## rhombohedral scandium(III) sulfide(10-10) slab (R-3c, No. 167), 5.5 Å thin film
HISS results
valence band maximum below the vacuum level: 7.81 eV

## trigonal Li<sub>3</sub>AcBi<sub>2</sub>(11-20) slab (P-3m1, No. 164), 9.5 Å thin film
r²SCAN results
valence band maximum below the vacuum level: 3.80 eV